Simulation summary

## CuAl2 (space group I4/mcm), Li on Al's site, rich limits set by the pure elements or spontaneous vacancies, ignoring other compounds
r2SCAN results
remark: not checked against measurements
solution energy of Li under Cu-rich conditions, relative to bulk Li: -0.20 eV
solution energy of Li under Al-rich conditions, relative to bulk Li: 0.04 eV